Computed values

Fe2Gd2Br [P63/mmc, no. 194]; r2SCAN meta-GGA; ΔEf: -0.58 eV/atom
YInO3 (yttrium indium oxide) [P63/mmc, no. 194]; r²SCAN+rVV10; ΔEf: -2.89 eV/atom
CuZr2Si2 [C2/m, no. 12]; r2SCAN meta-GGA; ΔEf: -0.81 eV/atom
TiPdGe [F-43m]; r2SCAN meta-GGA; ΔEf: -0.68 eV/atom
ReTaSi [Ima2, no. 46]; r2SCAN meta-GGA; ΔEf: -0.55 eV/atom
PdCo2V [R-3m, no. 166]; r2SCAN meta-GGA; ΔEf: -0.07 eV/atom
Ba(PF6)2 (barium hexafluorophosphate) [P-4m2, no. 115]; r²SCAN+rVV10; ΔEf: -3.16 eV/atom
Ag3Hg2In3Te8 [P-4]; r²SCAN+rVV10; ΔEf: -0.28 eV/atom
V3ZrO9 [C2, no. 5]; r²SCAN+U; ΔEf: -2.65 eV/atom
GaMoF6 [R-3]; r²SCAN+U; ΔEf: -2.86 eV/atom
Heusler GaVFe2; r2SCAN meta-GGA; ΔEf: -0.16 eV/atom
Nb3MoRu [I4mm]; r²SCAN+rVV10; ΔEf: -0.23 eV/atom
V3GeC2 [P63/mmc, no. 194]; r2SCAN meta-GGA; ΔEf: -0.54 eV/atom
Mg3CuO4 [Pm-3m, no. 221]; r2SCAN meta-GGA; ΔEf: -2.42 eV/atom
InCd2CuSe4 [I-42m, no. 121]; r2SCAN meta-GGA; ΔEf: -0.65 eV/atom
GaCrF6 [R-3]; r²SCAN+U; ΔEf: -2.98 eV/atom
FeNdSi3 [I4mm, no. 107]; r²SCAN+rVV10; ΔEf: -0.49 eV/atom
Be2MgTe3 [Cc, no. 9]; r2SCAN meta-GGA; ΔEf: -0.62 eV/atom
α-molybdenum disilicide; r2SCAN meta-GGA; ΔEf: -0.47 eV/atom [measured: formation enthalpy = -131.8 kJ/mol (tetragonal, 298 K)]
InAg2BO4 [I-4, no. 82]; r2SCAN meta-GGA; ΔEf: -1.32 eV/atom
AgCu8 [Immm, no. 71]; r2SCAN meta-GGA; ΔEf: 0.04 eV/atom
SrP [P-62m, no. 189]; r²SCAN+rVV10; ΔEf: -1.26 eV/atom
InLu [P4/mmm, no. 123]; r2SCAN meta-GGA; ΔEf: -0.50 eV/atom
Pd2GdBaP2 [P63/mmc, no. 194]; r2SCAN meta-GGA; ΔEf: -1.23 eV/atom